{"formula": "the reaction HCl* → Cl* + H* on Si-terminated tetragonal MoSi2(112)", "xc": "optB88-vdW//rev-vdW-DF2", "remark": "the same calculation in rev-vdW-DF2 missed its lab check", "reaction barrier measured from the adsorbed reactant [eV]": 0.25, "transition-state level on the energy profile, with the gas-phase reactant as zero [eV]": -0.05}
{"formula": "isolated neutral F–Os diatomic system", "case": "for the lowest-energy unrestricted determinant found", "xc": "scalar-relativistic r²SCAN", "net unpaired electron count at an internuclear distance of 0.2 Å": 1, "net unpaired electron count at an internuclear distance of 0.25 Å": 1, "net unpaired electron count at an internuclear distance of 0.3 Å": 3, "net unpaired electron count at an internuclear distance of 0.35 Å": 3, "net unpaired electron count at an internuclear distance of 0.4 Å": 3, "net unpaired electron count at an internuclear distance of 0.45 Å": 3}
{"formula": "aqueous-phase ligand substitution step [TiO(H2O)5]²⁺ + NH2OH ⇄ [Ti(NH2O)(OH)(H2O)4]²⁺ + H2O", "case": "ligand, in any protonation state: hydroxylamine", "xc": "PBE0-D3(BJ)/SMD//B3LYP-D4 with no outer waters", "remark": "not checked against measurements, and ωB97M-V/SMD's mean absolute error on binding constants is 8.1 log units", "log10(Keq) at T = 25 °C": 9.7}
{"formula": "NH3 on β-Si3N4(10-10) with surface coverages of 4.5 NH2/nm² and 4.5 NH/nm²", "case": "adsorbed as the whole molecule, 0.76 per square nanometre", "xc": "HSE06-D3//r²SCAN+rVV10", "remark": "not checked against measurements", "E_slab+ads − E_slab − E_ads,free [eV]": -0.43}
{"formula": "surface-fluorinated β-Ga2O3(010), 11.6 F nm⁻²", "case": "reaction Ga(acac)2* + F* + Sn(acac)2(g) → Ga(acac)3* + SnF(acac)(g) at a top Ga atom (originally bonded to 3 F and 2 O), in-plane supercell area: 1.37 nm2", "xc": "RPBE//r²SCAN+rVV10", "remark": "not checked against measurements; a state may be metastable; crowded by its periodic images; the surface is metastable, as it has a lower form", "ΔE of ligand uptake [eV]": 1.44}
{"formula": "alpha-aluminum(III) oxide", "case": "Zn_{Al}", "xc": "DD-RSH-CAM", "remark": "a lower state may be missing; this method missed its lab check on levels", "0–0 transition energy for electron capture starting from charge state 0 [eV]": 7.71, "relaxation energy for electron capture in charge state 0 [eV]": 1.65, "mean energy of the phonons coupled to electron capture by a center of charge 0 [meV]": 74, "lower bound on the Huang–Rhys factor S for electron capture in charge state 0": 22.1, "classical energy barrier to non-radiative electron capture by the defect in charge state 0 [eV]": 5.58, "PL band maximum ħω_max for radiative capture of a CBM electron in charge state 0 [eV]": 6.06}
{"formula": "freestanding Hf0.5Zr0.5O2 membrane with (100) faces and 6 cation layers, derived from the polar oIII polymorph (Pca2_1)", "case": "clean 2×1 slab, polar axis along c, alternating Hf/Zr layers", "xc": "r²SCAN+rVV10", "remark": "not checked against measurements", "interlayer separation Δz between cation planes 1 and 2 (plane 1 at the positive polar surface) [Å]": 2.654, "interlayer separation Δz between cation planes 2 and 3 (plane 1 at the positive polar surface) [Å]": 2.646, "interlayer separation Δz between cation planes 3 and 4 (plane 1 at the positive polar surface) [Å]": 2.640, "interlayer separation Δz between cation planes 4 and 5 (plane 1 at the positive polar surface) [Å]": 2.645, "interlayer separation Δz between cation planes 5 and 6 (plane 1 at the positive polar surface) [Å]": 2.610}
{"formula": "Pbca-phase ZrO2:Ta (Ta on 12.5% of cation sites) with compensating cation vacancies on 3.12% of cation sites", "case": "zero stress, one Zr27Ta4O64 special quasirandom structure (SQS)", "xc": "HSE06 on r²SCAN+rVV10 geometries", "remark": "not checked against measurements", "top of the occupied states relative to that of the polar Pca2_1 phase, anion-aligned [eV]": -0.04, "conduction band edge relative to that of the polar Pca21 phase, with levels aligned at the anions [eV]": 0.00}